Task: estimate the the study of adsorption in HSE06 (starting from r²SCAN's structures) result for a (100)-oriented surface of lanthanum sulfobromide (LaSBr) in P21/c, monoclinic.
Answer: E_ads of CO (HSE06) -0.31 eV